{"compound": "Ga2LaLi2", "space_group": "I4/mmm", "method": "DFT (r2SCAN)", "computed band gap [eV]": 0.0}
{"compound": "Mg3N4W", "space_group": "Cmcm", "method": "DFT (r2SCAN)", "computed band gap [eV]": 3.6}
{"compound": "Cl3STa", "space_group": "P-1", "method": "hybrid DFT (HSE06)", "computed band gap [eV]": 2.8}
{"compound": "Cl3RbY", "space_group": "P6_3/mmc", "method": "hybrid DFT (HSE06)", "computed band gap [eV]": 0.0}
{"compound": "KVMoF6", "space_group": "Pmmm", "method": "r2SCAN+rVV10", "computed band gap [eV]": 1.3}
{"compound": "In2S4Si", "space_group": "I-4", "method": "hybrid DFT (HSE06)", "computed band gap [eV]": 2.2}
{"compound": "CaH4V", "space_group": "P4/mmm", "system": "non-spin-polarized", "method": "DFT (r2SCAN)", "computed band gap [eV]": 0.0}
{"compound": "Li2Pt", "space_group": "P6/mmm", "method": "hybrid DFT (HSE06)", "computed band gap [eV]": 0.0}
{"compound": "Cl4PdSr", "space_group": "I4/mcm", "method": "hybrid DFT (HSE06)", "computed band gap [eV]": 2.5}
{"compound": "ClGe2HS4", "space_group": "P1", "method": "DD-r2SCANH with spin-orbit coupling", "computed band gap [eV]": 4.9}
{"compound": "lutetium oxide iodide", "space_group": "P4/nmm", "method": "DFT (PBE)", "computed band gap [eV]": 3.3}
{"compound": "K2Ti2O5", "space_group": "Fdd2", "method": "r2SCAN+U", "computed band gap [eV]": 4.5}